First-principles data

At the harmonic transition-state theory on optB88-vdW//rev-vdW-DF2 level, the elementary step TaI2* → TaI* + I* on the Al termination of Al3Ta(110) at 9.3 nm⁻² C precoverage (1.4 nm² of surface per periodic cell) (remark: the same calculation in rev-vdW-DF2 missed its lab check on clean surfaces' barriers; the surface itself rearranges; the layer rearranges into a lower form than its reference; the layer has a lower arrangement that the search missed; counts from the reactant's rearranged layer; the top may be too high, as its layer is in a higher form than the reactant's; the search may have missed a lower arrangement of the layer; may include a further rebuilding of the surface) shows a 300 °C reverse rate constant per site at unit coverages, log10(k/s⁻¹) of 2.5.
At the r2SCAN+rVV10 level, a short-circuited Re(0001)/HfO2(111)/Re(0001) capacitor with a polar Pca2_1 film (6 cation planes thick, hcp Re strained to fit the film, abrupt single-domain model, polarization counted from cubic fluorite, planes counted from the interface that the polarization points away from) (remark: not checked against measurements) shows a DOS at the Fermi level in cation layer 1 of 0.061 per eV per cation, a DOS at the Fermi level in cation layer 2 of 0.0031 per eV per cation, a DOS at the Fermi level in cation layer 3 of 0.00017 per eV per cation, a DOS at the Fermi level in cation layer 4 of 0.00034 per eV per cation, a DOS at the Fermi level in cation layer 5 of 0.0055 per eV per cation and a DOS at the Fermi level in cation layer 6 of 0.12 per eV per cation.
At the r2SCAN+rVV10 level, Ho-doped, O-deficient tetragonal HfO2 (P42/nmc) with Ho on 6.25% of cation sites and compensating vacancies on 1.56% of O sites (cell and ions relaxed to zero stress, single Hf30Ho2O63 SQS cell) shows a Ho effective coordination number of 7.7, a mean interatomic distance from Ho to its bonded neighbors of 2.314 Å, a Hf effective coordination number of 6.7, a mean interatomic distance from Hf to its bonded neighbors of 2.142 Å, an O effective coordination number of 3.4 and a mean interatomic distance from O to its bonded neighbors of 2.150 Å.
At the GGA-PBEsol level, the band of the umbrella of CH3 bonded to Si (3 modes per cell) at the reacting site after the step N-H* + SiMe3(NMe2) → N-SiMe3* + HNMe2 on β-Si3N4(10-10) with 4.5 NH2/nm² and 4.5 NH/nm² (cell covering 1.3 square nanometres) (remark: not checked against measurements; the product may have lower forms) shows an infrared intensity per cell for polarization perpendicular to the surface of 29 km/mol.
According to HSE06 ΔSCF on r2SCAN+rVV10 geometries, a C atom (in C5HF6O2, which has no bond to the surface; bonded to H and 2 C) of reacted hexafluoroacetylacetone (enol) (split into C5HF6O2 (with no bond to the surface) and H (on N)) on GaN(0001), with NH2 on three in four of the top Ga atoms and NH3 on the rest (coverage 0.95 per nm²) (remark: its lab check passed, but had no case like this; the slab has an unscreened polarization field; the slab's own field lowers the top's lines by roughly 0.2 eV against the substrate's; other products may be lower) has a binding energy E_b of the carbon 1s level with respect to the vacuum level of the surface without adsorbates (calibrated to one measured line) of 288.36 eV.
According to HSE, the Al_Hf-F_O associate in HZO (Pc, no. 7) (polar orthorhombic phase, Hf and Zr in alternate (001) planes, charge -1, spin 1/2, on the O site with 2 Hf and 1 Zr at a mean 2.11 Å, about C1 symmetry, nucleus: Zr with 7 O at 2.07 to 2.26 Å, 3.52 Å from the atom with the most spin) (remark: hardly checked against measurements for such a metal; the orbital term is left out, and may be large; the isotropic part lacks core polarization) has a Zr-91 spin-dipolar hyperfine constant A_dip (A∥ = A_iso + 2A_dip) of 1.20 MHz.
According to r2SCAN on HSE06 geometries, Mo_Si in 3C-silicon carbide (3C polytype, q = 0, S = 1, near-T_d) has a N↑ − N↓ summed over all C atoms of 0.21 electrons, a N↑ − N↓ summed over all Mo atoms of 1.52 electrons and a N↑ − N↓ summed over all Si atoms of 0.27 electrons.
At the rev-vdW-DF2 level, Rh(C2H4)2Cp adsorbed on Rh(211) precovered with 11.2 H per nm² (1.78 nm² cell) shows a sum of net atomic Bader charges over the adsorbate of -0.12 e, a work function change upon adsorption, ΔΦ of -1.01 eV and a largest harmonic frequency of the adsorbed species of 3098 cm-1.